Computed values

Q: What does r²SCAN+rVV10 give for RbCeBr5 [C2/c]?
A: The ΔE_hull is 52 meV/atom, the E_coh is 3.61 eV/atom and the theoretical density is 4.16 g/cm^3.